## CoNiSi4 in R-3m
DFT-LDA results
formation energy: -0.6 eV per atom

## Si4C3 in R-3m
SevenNet-0 (machine-learned potential) results
formation energy: 0.3 eV per atom

## Ag2PdSiO4 in I-4m2
SevenNet-l3i5 (machine-learned potential) results
formation energy: -0.6 eV per atom

## Pb2TiSnO6 in P4/mmm
GGA-PBE results
formation energy: -1.8 eV per atom

## Hf3Si3N8 in R-3m
GGA-PBEsol results
remark: doubtful: it includes the strain energy of another functional's geometry
formation energy: -1.2 eV per atom

## CaZnCl4 in P2/m
rVV10 results
formation energy: -1.9 eV per atom

## Sr2ZrTiO6 in Fm-3m
GGA-PBEsol results
formation energy: -3.3 eV per atom

## calcium titanate (CaTiO3) in Amm2
GGA-PBEsol results
formation energy: -3.2 eV per atom
expt.: CaTiO3 (monoclinic): formation enthalpy -1662 kJ/mol, or -3.445 eV/atom

## V4GaAlB4 in Cmmm
MACE-MPA-0 (machine-learned potential) results
formation energy: -0.6 eV per atom

## Sn3GeSi2N8 in Pm
GGA-PBEsol results
remark: doubtful: two programs disagree under PBEsol
formation energy: -0.3 eV per atom

## In2GaAsSb2 in P3m1
GGA-PBE results
formation energy: -0.2 eV per atom

## Sn2CGe in Cm
RPBE+SOC results
remark: doubtful: it includes the strain energy of another functional's geometry
formation energy: 0.6 eV per atom

## Pb4SeTe3 in C2/m
DFT-LDA results
formation energy: -0.4 eV per atom

## Al2InN3 in P-3m1
PET-OMat-S (machine-learned potential) results
formation energy: -0.6 eV per atom

## CoCu3 in Cmmm
vdW-DF-C09 results
remark: doubtful: it includes the strain energy of another functional's geometry
formation energy: 0.1 eV per atom

## LaSc2S4Br in P4/mmm
r²SCAN results
formation energy: -2.2 eV per atom